First-principles data

Rb2TeAt6 (I4/m) by r2SCAN+SOC => calculated direct band gap 1.060 eV
(100)-oriented Ca4BiTe2Br surface (I4/mmm), film thickness 9.4 Å by HSE06 => calculated direct band gap 1.885 eV
Tl3ClBr2 (Immm) by GGA-PBEsol => calculated direct band gap 1.903 eV
TlCu3Se2, (100) film, thickness t ≈ 14 Å by HSE12s => calculated direct band gap 0.899 eV
YCuS2 (P212121), (001) surface, 6.2 Å film by HSE06 => calculated direct band gap 2.803 eV
(010)-oriented MgHgZnS3 surface (Imm2), film thickness 8.0 Å by HSE12s => calculated direct band gap 2.584 eV
Fr2PtI6, (111) film, around 13 Å in thickness, indices relative to the ordered structure's axes, outermost Fr exchanged for Rb by HSE06 => calculated direct band gap 1.589 eV
Hf2Pt3S7Se3 (Cm) by HSEsol+SOC => calculated direct band gap 1.238 eV
ordered ZrSe1.5Te0.5 (C2/m) by HSE06+D3 => calculated direct band gap 0.552 eV
(11-20)-oriented Zn3S2Te surface (P3m1), film thickness 7.9 Å by TASK => calculated direct band gap 3.267 eV
CaTiF6 (Fm-3m), (001) surface, 12.3 Å film by HISS => calculated direct band gap 7.876 eV
CuInSTe (Cc) by GW (G₀W₀@r2SCAN) => calculated direct band gap 0.748 eV
(001)-oriented CdAs2 surface (P4_12_12), film thickness 10.3 Å by WC => calculated direct band gap 1.178 eV
(11-20)-oriented BeZn2SeTe2 surface (P3m1), film thickness 8.2 Å by HSE06 => calculated direct band gap 2.898 eV
H3OBr (R3m), sheet, 3-layer-thick film by HSE06+D3 => calculated direct band gap 5.311 eV
Na2Ta2SeS3 (P3m1) by GGA-PBEsol => calculated direct band gap 1.316 eV
SrHN (Pnma), (010) surface, 9.7 Å film by r²SCAN => calculated direct band gap 1.411 eV
(100)-oriented SrSeO4 surface (Cmcm), film thickness 11.2 Å by GGA-PBEsol => calculated direct band gap 3.938 eV
(010)-oriented KCNSe surface (P2_1/c), film thickness 11.2 Å by HSE12 => calculated direct band gap 4.919 eV
(110)-oriented ordered Cd0.75Hg0.25Se surface (Pmn2_1), film thickness 11.3 Å by HSE06 => calculated direct band gap 1.870 eV
KAuS3 (C2/c), (001) surface, 6.9 Å film by HSE06 => calculated direct band gap 3.297 eV
(010)-oriented ordered Sr0.5Ca0.5O2 surface (C2/m), film thickness 7.1 Å by HSE06 => calculated direct band gap 3.784 eV
stannite CuZn2InS4 (I-42m), (100) surface, 8.1 Å film by r²SCAN => calculated direct band gap 1.727 eV
In8TeS2Se5 (Pm), sheet, layer count 1 by HISS => calculated direct band gap 2.625 eV